Relaxed structures from a DFT study of Au on Ge's site at the perfect screw dislocation in Ge (Fd-3m)

They can include metastable forms and reference structures, such as a clean host or a free molecule. Learned potentials proposed many of the starting structures, and made any amorphous part.

The defect in the dipole's cell (AuGe575, net moment 1 μB), relaxed in r2SCAN:
576
Lattice="21.2816 -19.7002 2.0054 20.7081 19.7002 -2.014 0 0 16.0607" pbc="T T T"
Ge 30.177 10.254 -1.015
Ge 27.842 9.485 -0.789
Ge 13.866 6.906 -0.652
Ge 13.871 9.365 -0.717
Ge 25.519 6.231 -0.593
Ge 16.188 10.208 -0.582
Ge 23.177 10.284 -0.575
Ge 25.489 13.588 -0.614
Ge 18.555 6.14 -0.486
Ge 20.869 6.985 -0.481
Ge 20.858 9.444 -0.527
Ge 16.185 12.67 -0.549
Ge 23.168 12.746 -0.52
Ge 18.501 13.509 -0.475
Ge 18.588 3.682 -0.337
Ge 18.476 15.968 -0.34
Ge 20.783 16.821 -0.318
Ge 20.716 19.278 -0.061
Ge 16.448 0.381 -0.022
Ge 23.341 0.447 -0.026
Ge 40.811 0.405 -0.002
Ge 14.191 -0.473 0.057
Ge 5.838 0.471 0.086
Ge 30.097 0.581 0.132
Ge 21.088 -2.866 0.29
Ge 25.768 -3.64 0.445
Ge 14.118 -2.937 0.381
Ge 5.713 2.921 0.377
Ge 36.07 3.625 0.382
Ge 33.755 2.755 0.495
Ge 28.076 -2.766 0.615
Ge 8.046 3.672 0.636
Ge 11.829 -6.294 0.746
Ge 11.838 -3.875 0.67
Ge 8.045 6.153 0.742
Ge 30.45 -6.943 0.905
Ge 31.364 6.983 0.86
Ge 31.367 9.44 0.941
Ge 30.456 -9.42 0.974
Ge 10.358 9.425 1.023
Ge 9.475 -6.986 1.078
Ge 10.359 6.956 1.1
Ge 32.772 -6.157 1.236
Ge 29.016 6.296 1.189
Ge 12.695 10.199 1.243
Ge 32.766 -3.677 1.337
Ge 29.012 3.884 1.255
Ge 26.679 10.286 1.274
Ge 26.676 12.755 1.34
Ge 7.066 -2.776 1.437
Ge 12.753 2.799 1.412
Ge 15.051 6.108 1.403
Ge 24.36 7.007 1.448
Ge 17.362 9.404 1.442
Ge 24.352 9.468 1.416
Ge 15.01 13.487 1.446
Ge 26.703 3.038 1.517
Ge 22.042 6.17 1.534
Ge 17.371 6.944 1.494
Ge 19.679 10.245 1.481
Ge 19.668 12.703 1.526
Ge 21.982 13.545 1.513
Ge 4.751 -3.642 1.558
Ge 35.101 -2.933 1.586
Ge 15.071 3.646 1.557
Ge 10.755 -0.568 1.679
Ge 19.763 2.859 1.706
Ge 22.069 3.711 1.678
Ge 21.95 16.003 1.658
Ge 34.973 -0.484 1.861
Ge 26.754 0.64 1.918
Ge 17.544 -0.452 2.045
Ge 2.29 0.439 1.985
Ge 12.971 0.37 1.971
Ge 19.844 0.406 1.994
Ge 37.294 0.377 1.974
Ge 24.505 -0.352 2.056
Ge 6.975 -0.34 2.116
Ge 20.039 -16.839 2.268
Ge 22.345 -15.983 2.296
Ge 22.283 -3.67 2.335
Ge 17.599 -2.908 2.29
Ge 37.251 2.825 2.342
Ge 22.321 -13.524 2.436
Ge 15.292 -3.753 2.39
Ge 24.607 -2.811 2.409
Ge 4.543 3.741 2.391
Ge 17.657 -12.761 2.473
Ge 24.635 -12.681 2.518
Ge 17.652 -10.298 2.529
Ge 19.972 -9.451 2.491
Ge 19.97 -6.987 2.451
Ge 15.305 -6.209 2.527
Ge 22.288 -6.135 2.47
Ge 15.336 -13.606 2.558
Ge 24.635 -10.219 2.556
Ge 26.958 -6.911 2.648
Ge 10.626 -2.895 2.617
Ge 32.53 3.613 2.625
Ge 12.991 -9.491 2.73
Ge 26.95 -9.373 2.704
Ge 12.993 -7.042 2.74
Ge 30.052 0.492 2.701
Ge 29.272 -3.583 2.792
Ge 9.2 3.008 2.769
Ge 32.537 6.089 2.784
Ge 29.28 -6.084 2.854
Ge 30.176 10.262 3.008
Ge 9.104 0.597 3.052
Ge 30.184 2.901 3.143
Ge 33.976 -7.046 3.24
Ge 8.3 -6.133 3.158
Ge 11.548 6.117 3.178
Ge 8.316 -3.658 3.281
Ge 11.552 3.645 3.322
Ge 27.849 7.01 3.265
Ge 13.863 9.4 3.302
Ge 27.846 9.473 3.26
Ge 31.616 -2.888 3.371
Ge 13.872 6.934 3.368
Ge 16.188 10.217 3.434
Ge 23.172 10.275 3.439
Ge 25.484 13.575 3.388
Ge 18.546 6.132 3.526
Ge 25.526 6.196 3.457
Ge 20.862 6.977 3.531
Ge 20.853 9.436 3.486
Ge 16.179 12.676 3.465
Ge 23.165 12.736 3.491
Ge 18.495 13.518 3.541
Ge 36.278 -3.754 3.587
Ge 3.546 -2.839 3.627
Ge 16.264 2.818 3.624
Ge 25.547 3.734 3.579
Ge 38.586 -2.91 3.689
Ge 23.237 2.894 3.708
Ge 18.576 3.671 3.673
Ge 18.469 15.978 3.678
Ge 20.776 16.827 3.702
Ge 38.528 -0.452 3.926
Au 27.972 -0.358 3.857
Ge 3.38 -0.394 3.982
Ge 21.011 -0.422 4.026
Ge 16.311 0.372 3.998
Ge 23.295 0.439 4.007
Ge 33.938 0.368 3.993
Ge 40.831 0.402 3.983
Ge 20.694 19.281 3.981
Ge 13.991 -0.489 4.106
Ge 5.637 0.458 4.067
Ge 23.52 -16.808 4.275
Ge 18.858 -16.027 4.31
Ge 18.768 -3.731 4.313
Ge 21.075 -2.877 4.298
Ge 31.698 -0.55 4.253
Ge 18.79 -6.19 4.45
Ge 14.114 -2.938 4.394
Ge 5.712 2.922 4.394
Ge 36.058 3.643 4.412
Ge 18.833 -13.565 4.458
Ge 25.807 -13.501 4.527
Ge 21.15 -12.718 4.453
Ge 21.144 -10.255 4.5
Ge 23.464 -9.41 4.548
Ge 16.475 -7.032 4.522
Ge 23.464 -6.944 4.505
Ge 25.824 -3.617 4.484
Ge 33.738 2.795 4.547
Ge 14.159 -12.798 4.615
Ge 16.477 -9.493 4.553
Ge 25.786 -6.094 4.616
Ge 11.781 -3.69 4.647
Ge 28.128 -12.685 4.706
Ge 14.161 -10.339 4.686
Ge 28.129 -10.227 4.725
Ge 11.782 -6.169 4.748
Ge 7.991 3.859 4.692
Ge 28.143 -2.717 4.76
Ge 8.001 6.279 4.773
Ge 30.462 -6.979 4.914
Ge 31.347 6.925 4.861
Ge 31.351 9.398 4.948
Ge 30.457 -9.443 4.98
Ge 10.363 9.43 5.041
Ge 9.467 -6.971 5.106
Ge 10.355 6.968 5.109
Ge 32.818 -6.294 5.238
Ge 29.036 6.094 5.207
Ge 32.83 -3.874 5.308
Ge 29.036 3.595 5.282
Ge 12.693 10.21 5.288
Ge 26.66 10.308 5.287
Ge 7.076 -2.819 5.418
Ge 15.049 6.092 5.416
Ge 24.345 9.469 5.432
Ge 26.659 12.766 5.359
Ge 12.763 2.761 5.458
Ge 22.033 6.17 5.549
Ge 17.368 6.938 5.51
Ge 24.348 7.008 5.464
Ge 17.361 9.401 5.456
Ge 19.68 10.243 5.494
Ge 19.672 12.705 5.536
Ge 15.014 13.486 5.471
Ge 21.99 13.549 5.524
Ge 4.757 -3.664 5.559
Ge 35.108 -2.941 5.598
Ge 26.718 2.796 5.554
Ge 15.079 3.624 5.576
Ge 9.072 0.55 5.694
Ge 19.751 2.858 5.717
Ge 22.057 3.712 5.689
Ge 21.961 16.01 5.668
Ge 35.165 -0.477 5.909
Ge 26.721 0.299 5.892
Ge 17.538 -0.458 6.009
Ge 6.856 -0.389 5.98
Ge 19.822 0.402 5.979
Ge 37.428 0.375 5.994
Ge 24.411 -0.421 6.067
Ge 12.854 0.325 6.135
Ge 2.287 0.436 6.052
Ge 20.042 -16.844 6.277
Ge 22.349 -15.995 6.305
Ge 22.234 -3.709 6.344
Ge 17.588 -2.913 6.295
Ge 37.269 2.818 6.346
Ge 22.324 -13.535 6.448
Ge 15.283 -3.763 6.408
Ge 24.539 -2.866 6.401
Ge 4.539 3.739 6.403
Ge 17.654 -12.759 6.491
Ge 24.639 -12.694 6.532
Ge 17.647 -10.3 6.546
Ge 19.964 -9.46 6.508
Ge 19.952 -7.003 6.469
Ge 15.298 -6.223 6.533
Ge 22.266 -6.162 6.485
Ge 15.335 -13.598 6.587
Ge 24.631 -10.235 6.571
Ge 9.201 2.874 6.638
Ge 12.973 -9.508 6.713
Ge 26.956 -9.425 6.713
Ge 12.976 -7.045 6.704
Ge 26.952 -6.961 6.658
Ge 32.498 3.625 6.686
Ge 29.301 -3.733 6.77
Ge 10.628 -3.022 6.78
Ge 32.519 6.101 6.812
Ge 29.285 -6.185 6.879
Ge 31.694 -0.622 6.922
Ge 30.171 10.239 7.013
Ge 10.726 -0.613 7.068
Ge 8.279 -6.13 7.183
Ge 31.635 -3.033 7.243
Ge 11.528 6.11 7.188
Ge 27.838 6.998 7.217
Ge 27.839 9.457 7.236
Ge 33.976 -7.034 7.305
Ge 8.277 -3.659 7.33
Ge 30.183 2.853 7.337
Ge 11.512 3.635 7.306
Ge 13.871 9.362 7.312
Ge 25.53 6.155 7.438
Ge 13.867 6.903 7.378
Ge 16.188 10.207 7.449
Ge 25.488 13.589 7.415
Ge 18.552 6.139 7.544
Ge 20.866 6.984 7.549
Ge 20.855 9.444 7.504
Ge 23.174 10.285 7.454
Ge 16.186 12.668 7.481
Ge 23.167 12.748 7.51
Ge 36.279 -3.756 7.6
Ge 3.567 -2.841 7.632
Ge 25.545 3.679 7.565
Ge 18.501 13.51 7.555
Ge 38.583 -2.909 7.715
Ge 16.28 2.826 7.651
Ge 23.223 2.88 7.713
Ge 18.584 3.681 7.693
Ge 18.477 15.968 7.69
Ge 20.783 16.824 7.712
Ge 33.829 0.316 7.861
Ge 38.528 -0.455 7.988
Ge 3.52 -0.392 8.004
Ge 20.944 -0.43 8.04
Ge 27.813 -0.427 8.031
Ge 16.448 0.379 8.006
Ge 23.228 0.429 8.013
Ge 40.811 0.406 8.023
Ge 20.717 19.28 7.966
Ge 14.19 -0.475 8.086
Ge 5.838 0.471 8.116
Ge 23.513 -16.806 8.301
Ge 18.867 -16.023 8.32
Ge 18.75 -3.732 8.329
Ge 21.054 -2.883 8.311
Ge 30.031 0.533 8.288
Ge 14.116 -2.94 8.411
Ge 5.713 2.92 8.407
Ge 36.067 3.62 8.416
Ge 18.836 -13.566 8.47
Ge 21.15 -12.723 8.464
Ge 21.14 -10.265 8.513
Ge 16.461 -7.035 8.54
Ge 23.448 -6.966 8.516
Ge 18.776 -6.192 8.465
Ge 25.749 -3.671 8.469
Ge 33.752 2.752 8.532
Ge 25.808 -13.503 8.552
Ge 14.143 -12.782 8.635
Ge 16.469 -9.494 8.569
Ge 23.457 -9.424 8.562
Ge 25.768 -6.132 8.62
Ge 28.076 -2.84 8.643
Ge 14.142 -10.313 8.701
Ge 11.836 -3.88 8.7
Ge 8.046 3.669 8.667
Ge 28.121 -12.669 8.774
Ge 28.126 -10.217 8.774
Ge 11.825 -6.301 8.775
Ge 8.045 6.149 8.775
Ge 30.471 -6.998 8.944
Ge 31.348 6.963 8.89
Ge 30.467 -9.458 9.01
Ge 31.357 9.425 8.971
Ge 9.472 -6.997 9.106
Ge 10.361 6.947 9.137
Ge 10.362 9.412 9.065
Ge 28.995 6.265 9.22
Ge 32.783 -6.178 9.267
Ge 28.983 3.843 9.287
Ge 12.698 10.19 9.276
Ge 26.679 10.281 9.295
Ge 32.789 -3.698 9.363
Ge 12.753 2.8 9.444
Ge 15.05 6.107 9.435
Ge 24.354 9.458 9.434
Ge 26.676 12.752 9.365
Ge 7.065 -2.776 9.468
Ge 17.37 6.944 9.525
Ge 24.362 6.991 9.46
Ge 17.361 9.404 9.473
Ge 19.678 10.245 9.512
Ge 15.014 13.483 9.478
Ge 21.98 13.549 9.541
Ge 4.75 -3.642 9.588
Ge 35.114 -2.938 9.617
Ge 26.705 2.901 9.595
Ge 15.071 3.645 9.589
Ge 22.041 6.166 9.562
Ge 19.667 12.704 9.556
Ge 10.757 -0.569 9.71
Ge 19.758 2.855 9.736
Ge 22.064 3.707 9.707
Ge 21.949 16.006 9.688
Ge 34.99 -0.487 9.884
Ge 2.291 0.44 10.014
Ge 12.974 0.37 10.004
Ge 19.818 0.402 10.038
Ge 26.626 0.44 9.953
Ge 37.307 0.375 10
Ge 17.526 -0.456 10.084
Ge 24.367 -0.405 10.053
Ge 6.975 -0.341 10.147
Ge 20.037 -16.84 10.297
Ge 22.343 -15.984 10.325
Ge 17.592 -2.913 10.323
Ge 15.285 -3.758 10.422
Ge 22.234 -3.702 10.354
Ge 24.54 -2.851 10.407
Ge 37.257 2.823 10.371
Ge 4.543 3.741 10.421
Ge 22.319 -13.526 10.466
Ge 17.653 -12.768 10.503
Ge 24.634 -12.686 10.548
Ge 19.963 -9.463 10.52
Ge 19.952 -7.003 10.48
Ge 22.266 -6.16 10.496
Ge 15.332 -13.611 10.589
Ge 17.645 -10.306 10.559
Ge 24.632 -10.225 10.586
Ge 15.298 -6.215 10.558
Ge 10.628 -2.896 10.647
Ge 26.949 -9.382 10.733
Ge 26.955 -6.925 10.674
Ge 32.546 3.638 10.666
Ge 12.983 -9.501 10.761
Ge 12.986 -7.05 10.771
Ge 29.31 -3.662 10.769
Ge 9.201 3.007 10.801
Ge 32.544 6.108 10.818
Ge 29.294 -6.134 10.875
Ge 30.094 0.583 10.933
Ge 30.176 10.264 11.036
Ge 9.105 0.596 11.083
Ge 8.3 -6.135 11.185
Ge 30.196 2.996 11.206
Ge 11.549 6.115 11.216
Ge 33.983 -7.056 11.273
Ge 8.317 -3.659 11.31
Ge 27.843 7.023 11.288
Ge 13.864 9.399 11.337
Ge 27.844 9.481 11.285
Ge 31.631 -2.909 11.385
Ge 11.552 3.643 11.357
Ge 13.872 6.933 11.402
Ge 25.486 13.574 11.415
Ge 25.523 6.2 11.472
Ge 20.854 9.436 11.514
Ge 16.189 10.216 11.466
Ge 23.173 10.277 11.457
Ge 16.18 12.675 11.499
Ge 23.166 12.737 11.514
Ge 36.285 -3.758 11.621
Ge 25.537 3.742 11.593
Ge 18.547 6.131 11.556
Ge 20.863 6.976 11.56
Ge 18.495 13.518 11.573
Ge 38.591 -2.911 11.721
Ge 3.545 -2.837 11.657
Ge 16.264 2.818 11.656
Ge 23.234 2.892 11.736
Ge 18.576 3.671 11.705
Ge 18.47 15.978 11.712
Ge 20.776 16.827 11.734
Ge 27.973 -0.345 11.898
Ge 38.539 -0.453 11.954
Ge 3.378 -0.393 12.012
Ge 16.31 0.372 12.04
Ge 23.28 0.44 12.043
Ge 33.98 0.374 12.015
Ge 40.839 0.403 12.012
Ge 20.694 19.281 12.013
Ge 13.99 -0.489 12.143
Ge 21 -0.422 12.068
Ge 5.636 0.46 12.098
Ge 23.52 -16.807 12.305
Ge 18.862 -16.027 12.341
Ge 18.766 -3.731 12.347
Ge 21.071 -2.877 12.33
Ge 31.771 -0.58 12.28
Ge 14.115 -2.938 12.428
Ge 5.711 2.923 12.425
Ge 36.071 3.647 12.443
Ge 18.833 -13.566 12.488
Ge 21.149 -12.719 12.484
Ge 21.141 -10.258 12.53
Ge 23.454 -6.952 12.53
Ge 18.79 -6.19 12.481
Ge 25.747 -3.637 12.481
Ge 25.806 -13.501 12.558
Ge 14.165 -12.789 12.646
Ge 16.479 -9.489 12.583
Ge 23.46 -9.415 12.578
Ge 16.476 -7.029 12.553
Ge 25.774 -6.106 12.634
Ge 28.063 -2.774 12.611
Ge 33.754 2.803 12.576
Ge 28.127 -12.685 12.737
Ge 14.164 -10.333 12.718
Ge 11.781 -3.689 12.679
Ge 7.991 3.86 12.723
Ge 28.128 -10.227 12.757
Ge 11.783 -6.168 12.778
Ge 8 6.281 12.805
Ge 31.36 6.955 12.895
Ge 30.456 -9.443 13.016
Ge 30.464 -6.981 12.952
Ge 31.359 9.421 12.98
Ge 9.468 -6.969 13.134
Ge 10.353 6.974 13.144
Ge 10.36 9.439 13.077
Ge 29.041 6.164 13.242
Ge 32.822 -6.299 13.267
Ge 32.831 -3.88 13.341
Ge 29.04 3.692 13.325
Ge 12.692 10.214 13.322
Ge 26.661 10.316 13.314
Ge 7.076 -2.818 13.447
Ge 15.05 6.092 13.448
Ge 26.659 12.771 13.388
Ge 12.764 2.76 13.491
Ge 17.37 6.938 13.541
Ge 24.343 7.03 13.477
Ge 17.363 9.4 13.487
Ge 24.342 9.484 13.452
Ge 19.683 10.243 13.524
Ge 15.011 13.488 13.503
Ge 4.758 -3.664 13.587
Ge 35.11 -2.939 13.627
Ge 26.712 2.93 13.601
Ge 15.08 3.624 13.608
Ge 22.036 6.174 13.578
Ge 19.673 12.704 13.567
Ge 21.992 13.546 13.553
Ge 9.071 0.55 13.726
Ge 19.756 2.859 13.749
Ge 22.06 3.714 13.72
Ge 21.963 16.008 13.698
Ge 35.192 -0.474 13.934
Ge 26.83 0.485 13.912
Ge 6.855 -0.389 14.01
Ge 19.839 0.406 14.028
Ge 37.449 0.377 14.023
Ge 17.55 -0.455 14.051
Ge 24.518 -0.379 14.05
Ge 2.287 0.437 14.084
Ge 12.852 0.326 14.169
Ge 20.046 -16.843 14.308
Ge 22.352 -15.992 14.336
Ge 17.598 -2.909 14.332
Ge 15.29 -3.757 14.442
Ge 22.257 -3.682 14.374
Ge 24.568 -2.826 14.434
Ge 37.279 2.821 14.378
Ge 4.54 3.743 14.434
Ge 22.327 -13.531 14.479
Ge 17.66 -12.752 14.521
Ge 19.971 -9.449 14.539
Ge 19.965 -6.989 14.499
Ge 22.281 -6.142 14.514
Ge 15.342 -13.592 14.617
Ge 24.641 -12.687 14.563
Ge 17.654 -10.292 14.576
Ge 24.633 -10.228 14.601
Ge 15.305 -6.215 14.566
Ge 12.982 -9.494 14.744
Ge 26.958 -9.41 14.741
Ge 12.982 -7.034 14.735
Ge 26.951 -6.942 14.683
Ge 9.201 2.875 14.668
Ge 32.518 3.651 14.706
Ge 29.261 -3.639 14.759
Ge 10.628 -3.021 14.811
Ge 32.534 6.123 14.841
Ge 29.27 -6.116 14.882
Ge 31.74 -0.617 14.89
Ge 10.724 -0.612 15.1
Ge 8.28 -6.126 15.213
Ge 11.528 6.111 15.217
Ge 33.972 -7.029 15.341
Ge 31.622 -3.016 15.258
Ge 30.201 2.916 15.342
Ge 11.511 3.636 15.337
Ge 27.841 7.036 15.258
Ge 8.277 -3.657 15.36
Ge 36.274 -3.754 15.634
Ge 25.523 3.788 15.579
Ge 38.58 -2.908 15.747
Ge 3.568 -2.842 15.662
Ge 16.283 2.827 15.681
Ge 23.238 2.9 15.744
Ge 33.849 0.322 15.878
Ge 38.528 -0.455 16.026
Ge 3.519 -0.393 16.035
Ge 27.859 -0.337 16.049
Ge 21.022 -0.412 16.072
Ge 23.514 -16.804 16.332
Ge 18.873 -16.019 16.352
Ge 18.775 -3.717 16.363
Ge 18.842 -13.561 16.501
Ge 21.155 -12.715 16.495
Ge 21.147 -10.256 16.544
Ge 23.461 -6.949 16.548
Ge 18.792 -6.178 16.496
Ge 25.809 -13.498 16.583
Ge 16.479 -9.483 16.6
Ge 23.463 -9.41 16.593
Ge 16.474 -7.023 16.57
Ge 14.155 -12.767 16.664
Ge 14.152 -10.299 16.731
Ge 25.78 -6.107 16.65
Ge 28.122 -12.66 16.804
Ge 28.125 -10.204 16.802
